DFT results

formula & space group & method & ΔE$_{f}$ [eV per atom] & experiment \\
\hline
F$_{3}$MoO$_{2}$Tl & Imma, no. 74 & r2SCAN+rVV10 & -2.4 & - \\
Rh$_{2}$SbSnSr & P4/nmm, no. 129 & r2SCAN & -0.7 & - \\
AgCl$_{8}$K$_{2}$Sn & P$\bar{1}$, no. 2 & r2SCAN+rVV10 & -1.4 & - \\
MgPd$_{2}$Y$_{2}$ & Immm, no. 71 & r2SCAN & -0.7 & - \\
BiPPbSr$_{2}$ & P2$_{1}$/m, no. 11 & r2SCAN+rVV10 & -0.9 & - \\
BaS$_{4}$SiZn & Fdd2, no. 43 & r2SCAN+rVV10 & -1.4 & - \\
BeRb$_{2}$Te$_{2}$ & Ibam, no. 72 & r2SCAN+rVV10 & -1.0 & - \\
Ge$_{2}$Pt$_{3}$Sc & C2/m, no. 12 & r2SCAN & -0.8 & - \\
CdCl$_{8}$SnSr$_{2}$ & P2/m, no. 10 & r2SCAN+rVV10 & -2.1 & - \\
F$_{3}$InMn & Ama2, no. 40 & r2SCAN+U & -2.4 & - \\
IrScZn$_{2}$ & I4/mmm, no. 139 & r2SCAN & -0.6 & - \\
Al$_{2}$AuLaPd & P4/nmm, no. 129 & r2SCAN & -0.9 & - \\
PtO2 & P63mc & r2SCAN+rVV10 & -0.6 & PtO2 (phase not stated): formation enthalpy = -133.98 kJ/mol (298 K) \\
Sc2AgAl3 & P-6m2 & r2SCAN & -0.4 & - \\
C2H4LiNaO5 & P-1 & r2SCAN+rVV10 & -1.3 & - \\
AgBrCdTe & R3m, no. 160 & r2SCAN+rVV10 & -0.4 & - \\
W2CoP3 & C2/m & r2SCAN & -0.4 & - \\
Au6GeBi2 & P-3m1 & r2SCAN & 0.1 & - \\
ordered BaIn$_{0.5}$Al$_{3.5}$ & P$\bar{4}$m2, no. 115 & r2SCAN & -0.3 & - \\
C$_{6}$Nb$_{2}$Sc$_{3}$Ta & C2/m, no. 12 & r2SCAN & -0.8 & - \\
Ga$_{2}$In$_{3}$Zn$_{9}$ & Immm, no. 71 & r2SCAN & 0.1 & - \\
CrCm$_{6}$Ge$_{2}$S$_{14}$ & P1, no. 1 & r2SCAN & -1.7 & - \\
Cu$_{2}$MnPt$_{5}$ & I4/mmm, no. 139 & r2SCAN & -0.3 & - \\
La2Ni3ZnGe4 & P-4m2 & r2SCAN & -0.7 & - \\
LaN$_{2}$NpTe & Cmcm, no. 63 & r2SCAN & -1.7 & - \\
Ge$_{2}$Ir$_{3}$Y & P6/mmm, no. 191 & r2SCAN & -0.7 & - \\
Br$_{6}$LiMnTl$_{2}$ & P2$_{1}$/c, no. 14 & r2SCAN+U+rVV10 & -1.1 & - \\
Au$_{3}$Ni$_{2}$Ti$_{3}$ & P$\bar{6}$2m, no. 189 & r2SCAN & -0.5 & - \\
Br$_{6}$RbSe$_{2}$ & C2/c, no. 15 & r2SCAN+rVV10 & -0.5 & - \\
N$_{3}$SnZr$_{4}$ & P6$_{3}$/mmc, no. 194 & r2SCAN & -1.6 & - \\
BiK$_{2}$LaO$_{4}$ & P2/m, no. 10 & r2SCAN & -2.1 & - \\
SiTiV & I4/mmm, no. 139 & r2SCAN & -0.7 & - \\